First-principles data

triclinic C9H14O3 (space group P-1) by r2SCAN+rVV10 -> electron mass (at 7° from [01−1]) 1.8 m_e, electron mass (at 7° from [011]) 4.7 m_e, electron mass (at 4° from the normal to the bc plane) 9.9 m_e
BiInS (space group C2/m) by r2SCAN+rVV10 -> electron mass (along b) 0.13 m_e, electron mass (normal to the ab plane) 0.13 m_e, electron mass (along a) 0.31 m_e
orthorhombic Li2PbGeO4 (space group Pmn21) by DFT-r2SCAN -> electron mass (along c) 0.39 m_e, electron mass (along a) 0.87 m_e, electron mass (along b) 1.4 m_e
orthorhombic Cu3TaTe2Se2 (space group Cmm2) by r2SCAN+rVV10 -> electron mass (along a) 0.69 m_e, electron mass (along b) 1.0 m_e, electron mass (along c) 1.8 m_e
orthorhombic Na4Be(NH2)6 (space group Fdd2) by DFT-r2SCAN -> electron mass (along a) 0.49 m_e, electron mass (along c) 0.49 m_e, electron mass (along b) 0.51 m_e
monoclinic C17H17N3O2 (space group Pc) by r2SCAN+rVV10 -> electron mass (along c) 1.6 m_e, electron mass (along b) 12 m_e
rhombohedral potassium lead zinc chloride K2PbZnCl6 (space group R-3) by r2SCAN+rVV10 -> electron mass (in the ab plane) 0.49 m_e, electron mass (along c) 0.52 m_e
zircon-type TbAsO4 by DFT-r2SCAN -> electron mass (in the ab plane) 0.48 m_e, electron mass (along c) 0.45 m_e
monoclinic sodium lithium iridium oxide NaLi6IrO6 (space group C2/m) by DFT-r2SCAN -> electron mass (at 3° from the normal to the ab plane) 8.5 m_e, electron mass (along b) 9.5 m_e, electron mass (at 3° from a) 23 m_e
monoclinic LaSbS3 (space group P21/c) by r2SCAN+rVV10 -> electron mass (along b) 0.81 m_e, electron mass (at 18° from the normal to the bc plane) 1.1 m_e, electron mass (at 18° from c) 3.1 m_e
tetragonal CeThN2Te (space group I4mm) by DFT-r2SCAN -> electron mass (in the ab plane) 33 m_e, electron mass (along c) 11 m_e
tetragonal iron niobium molybdenum oxide FeNbMoO6 (space group P42nm) by r2SCAN+U -> electron mass (in the ab plane) 2.4 m_e, electron mass (along c) 15 m_e